Computed values

## Ba2VGa3O8 (P21)
PBE+U results
a-axis length: 5.546 angstrom
unit cell dimension b: 9.363 angstrom
cell parameter along the c axis: 8.977 angstrom
conventional-cell β: 93.00 °